Computed values

crystal & space group & theory & computed bandgap energy [eV] \\
\hline
LaIrPt & Imma, No. 74 & optB88-vdW & 0.00 \\
WSTe & R3m, No. 160 & rev-vdW-DF2 & 0.61 \\